Simulation summary

We ran DD-PBE0 on HSE06 geometries on N on O's site next to Si on In's site in bixbyite In2O3 in Ia-3 (charge +3, spin 1/2, on the In site with 6 O at a mean 2.19 Å, about C1 symmetry, nucleus: In with 6 O at 2.12 to 2.31 Å, 3.21 Å from the atom with the most spin) and found that its quadrupole coupling eQVzz/h of ¹¹⁵In is 174 MHz and its net spin on the atom (in its Voronoi cell) is 0.008 electrons.